First-principles data

Q: What does PET-MAD-S 1.6 (machine-learned potential) give for InGa6As5Bi2 (space group Imm2)?
A: The lowest zone-center optical phonon frequency (negative if imaginary) is 30.39 1/cm.

Q: What does DFT-PBEsol give for Ag$_{2}$MgI$_{4}$ (space group Cmmm)?
A: The lowest zone-center optical phonon frequency (negative if imaginary) is 12.13 1/cm.

Task: estimate the hybrid DFT (HSE06) result for MoAu$_{3}$ (space group R-3m).
Answer: lowest zone-center optical phonon frequency (negative if imaginary) 38.15 1/cm

Q: What does PET-MAD-S 1.6 (machine-learned potential) give for Hf$_{5}$Ga$_{6}$ (space group Cmmm)?
A: The lowest zone-center optical phonon frequency (negative if imaginary) is 51.30 1/cm.

Task: estimate the MACE-MPA-0 (machine-learned potential) result for VTa2TiN4 (space group P3m1).
Answer: lowest zone-center optical phonon frequency (negative if imaginary) 85.73 1/cm

Q: What does MACE-MPA-0+D3(BJ) (machine-learned potential) give for Cu$_{2}$CaGeTe$_{4}$ (space group I-4)?
A: The lowest zone-center optical phonon frequency (negative if imaginary) is 21.69 1/cm.

Q: What does PET-OMat-S (machine-learned potential) give for Ta$_{3}$TiMn$_{8}$W$_{4}$ (space group Pm-3m)?
A: The lowest zone-center optical phonon frequency (negative if imaginary) is 101.2 1/cm.

Task: estimate the PET-MAD-S 1.6 (machine-learned potential) result for Y$_{4}$Ga$_{5}$Ge (space group C2/m).
Answer: lowest zone-center optical phonon frequency (negative if imaginary) 69.00 1/cm

Task: estimate the DFT-PBEsol result for MnIrCoGe (space group F-43m).
Answer: lowest zone-center optical phonon frequency (negative if imaginary) 182.1 1/cm

Task: estimate the DFT-PBEsol result for Na$_{2}$YBiO$_{4}$ (space group P2/m).
Answer: lowest zone-center optical phonon frequency (negative if imaginary) 72.72 1/cm, mean clamped-ion dielectric constant 4.527 and directionally averaged long-wavelength refractive index 2.128

Q: What does PET-MAD-S 1.6 (machine-learned potential) give for K$_{2}$CdGeSe$_{4}$ (space group I-4)?
A: The lowest zone-center optical phonon frequency (negative if imaginary) is 36.81 1/cm.

Task: estimate the PET-OMAD-S (machine-learned potential) result for MgTl$_{2}$P$_{2}$ (space group P6$_{3}$/mmc).
Answer: lowest zone-center optical phonon frequency (negative if imaginary) 16.39 1/cm

Q: What does PET-MAD-S 1.6 (machine-learned potential) give for PdTl$_{2}$F$_{6}$ (space group P-3m1)?
A: The lowest zone-center optical phonon frequency (negative if imaginary) is 40.40 1/cm.

Q: What does MACE-MPA-0 (machine-learned potential) give for Hg$_{2}$Zn$_{3}$SSe$_{4}$ (space group R3m)?
A: The lowest zone-center optical phonon frequency (negative if imaginary) is 20.78 1/cm.

Task: estimate the PET-OMat-S (machine-learned potential) result for MgPd$_{4}$Zn$_{4}$ (space group I4/mmm).
Answer: lowest zone-center optical phonon frequency (negative if imaginary) 100.6 1/cm

Task: estimate the SevenNet-0 (machine-learned potential) result for MgTiAg$_{4}$ (space group Cmmm).
Answer: lowest zone-center optical phonon frequency (negative if imaginary) -33.61 1/cm